| compound | symmetry | case | functional | volume per atom [Å³ per atom] |
|---|---|---|---|---|
| HfTiO4 | Pmmn | at 5 GPa | DFT-PBE | 10.4 |
| MnCo₃ | P4/mmm | - | DFT-PBEsol | 11.0 |